Formula & Symmetry & Case & Theory & Remark & Result \\
\hline
HfCo2BGe & No. 107 & - & r2SCAN+rVV10 & - & density of states within about 0.4 eV of the Fermi level 0.442 states/eV per atom \\
La8Ir3RhAu3 & No. 166 & V_La^0 (6-fold site), 30-atom supercell & r2SCAN & - & density of states within about 0.4 eV of the Fermi level 0.577 states/eV per atom \\
ordered WGe0.2Si1.8 & No. 107 & Nb_W (site 1 of 5), x_Nb = 10% & r2SCAN+SOC & - & density of states within about 0.4 eV of the Fermi level 0.164 states/eV per atom \\
TiPdGe & No. 157 & Ta_Ti, 1-in-9 replacement & HSE06 & - & density of states within about 0.4 eV of the Fermi level 0.341 states/eV per atom \\
V2W5C2N5 & No. 156 & - & AM05 & - & density of states within about 0.4 eV of the Fermi level 0.328 states/eV per atom \\
Ca3Ru4Ge4 & I-43m & neutral Ru vacancy, 44-atom cell & r2SCAN & - & density of states within about 0.4 eV of the Fermi level 0.471 states/eV per atom \\
TaS2 & No. 166 & O_S, x_O = 3.12% & HSE06+D3(BJ) & doubtful: a reported test of magnetic order or of stability may not show what is said of it & density of states within about 0.4 eV of the Fermi level 0.205 states/eV per atom \\
Ru7Rh2Pt5 & No. 156 & Au_Pt (site 2 of 5), x_Au = 20% & WC & - & density of states within about 0.4 eV of the Fermi level 1.151 states/eV per atom \\
VMoPt4Si6 & Pm & - & r2SCAN & - & density of states within about 0.4 eV of the Fermi level 0.215 states/eV per atom \\
Co3Ga4 & No. 166 & Ir_Co (11-fold site), 1-in-12 replacement & OFR2 & - & density of states within about 0.4 eV of the Fermi level 0.697 states/eV per atom \\
Yb3PbO & Pm-3m & Sc substituting for Yb, 4.17% Sc & PBEsol & doubtful: the average over energy may be far from the value at the Fermi level itself, and can even change the other way & density of states within about 0.4 eV of the Fermi level 5.684 states/eV per atom \\
TiMoAuAl & No. 47 & He_i^0, 32-atom supercell & PBEsol & - & density of states within about 0.4 eV of the Fermi level 0.573 states/eV per atom \\
SnGe14C & No. 156 & V_Sn^0, 64-atom supercell & PBEsol & - & density of states within about 0.4 eV of the Fermi level 0.180 states/eV per atom \\
Sc6CuTe2 & No. 189 & Cu_Te^0, 27-atom supercell & r2SCAN-L & - & density of states within about 0.4 eV of the Fermi level 1.233 states/eV per atom \\
LiBa3Ta2O9 & No. 164 & - & r2SCAN+SOC & - & density of states within about 0.4 eV of the Fermi level 0.636 states/eV per atom \\
BaSnRhGe2 & No. 42 & - & PBEsol & - & density of states within about 0.4 eV of the Fermi level 0.414 states/eV per atom; shear modulus (Hill average) 40.19 GPa; Young's modulus (Hill average) 103.9 GPa; Poisson's ratio (Hill average) 0.292; longitudinal speed of sound in a polycrystal 4.276 km/s; transverse speed of sound in a polycrystal 2.317 km/s \\
Sr2Cu3Se2O2 & No. 139 & Se_i^0, 36-atom supercell & r2SCAN & doubtful: a missing or small moment may come from starting with too little spin, or none & density of states within about 0.4 eV of the Fermi level 0.316 states/eV per atom \\
Hf4ZrS8Te2 & No. 156 & - & optB88-vdW & - & density of states within about 0.4 eV of the Fermi level 0.240 states/eV per atom \\
V2Sn2S5Se3 & No. 8 & - & r2SCAN+D3(BJ) & - & density of states within about 0.4 eV of the Fermi level 0.372 states/eV per atom; spin polarisation near the Fermi level 68.18 %; largest spin moment on one atom 1.254 μB \\
ordered PdSe0.5S1.5 & No. 4 & Bi_Se, 1-in-4 replacement & LDA & - & density of states within about 0.4 eV of the Fermi level 0.272 states/eV per atom \\
HfTi2Ru6Fe3C3 & No. 12 & - & r2SCAN & - & density of states within about 0.4 eV of the Fermi level 0.419 states/eV per atom; energy of mixing from HfRu2FeC and TiRu2FeC in the P4/mmm structure 2.868 meV/atom \\
Pd3Cu3In2 & No. 47 & Ge_In, 1-in-8 replacement & BEEF-vdW & - & density of states within about 0.4 eV of the Fermi level 0.364 states/eV per atom \\
Bi3Se4 & No. 166 & - & r2SCAN+D3(BJ)-ATM & - & density of states within about 0.4 eV of the Fermi level 0.356 states/eV per atom \\
Hf2Nb2CN2 & C2 & - & r2SCAN & - & density of states within about 0.4 eV of the Fermi level 0.396 states/eV per atom \\
Ru3PtAl4 & No. 47 & Cd_Al (next to 6 Al and 8 Ru), 1-in-16 replacement & r2SCAN & - & density of states within about 0.4 eV of the Fermi level 0.540 states/eV per atom \\
Hf2ZrNi & No. 123 & Ta_Hf, 1-in-16 replacement & TM & - & density of states within about 0.4 eV of the Fermi level 0.979 states/eV per atom \\
WP4 & No. 15 & Te_P (next to 2 P and 2 W), 1-in-24 replacement & mBEEF & - & density of states within about 0.4 eV of the Fermi level 0.196 states/eV per atom \\
TiTaCo2Al4 & No. 99 & - & AM05 & - & density of states within about 0.4 eV of the Fermi level 0.713 states/eV per atom \\
Ta5Sb & P2/m & - & PBEsol & - & density of states within about 0.4 eV of the Fermi level 0.698 states/eV per atom \\
Sr4PdZn3 & Pmm2 & neutral Sr vacancy (next to 2 Pd and 4 Zn), 32-atom cell & PBEsol & - & density of states within about 0.4 eV of the Fermi level 0.657 states/eV per atom \\
CoAl6Si2 & No. 157 & Al_Si^0, 27-atom supercell & vdW-DF2 & - & density of states within about 0.4 eV of the Fermi level 0.258 states/eV per atom \\
Ca2SrFeO6 & No. 87 & - & MS-PBEl & doubtful & density of states within about 0.4 eV of the Fermi level 0.130 states/eV per atom; spin polarisation near the Fermi level -99.66 % \\